First-principles data

monoclinic Li2NiGaO4 (lithium nickel gallium oxide) [P2/m, no. 10]; r²SCAN+U shifted to the HSE06 gap; refractive index at 9° from [001] at a wavelength of 589 nm: 2.27; index of refraction for b-polarized light (589 nm): 2.80; n (λ = 589 nm, E nearly ⊥ bc): 2.91